Calculated properties

- InAlP2 (P-4m2): GFN1-xTB (tight binding) mean atomic volume 23.8 Å^3/atom
- GeI3Tl (Cmcm, No. 63): PET-MAD-S 1.6 (machine-learned potential) mean atomic volume 37.3 Å^3/atom